DFT results

1. Sn2ZnV2 in Pcc2: r2SCAN formation energy -0.04 eV per atom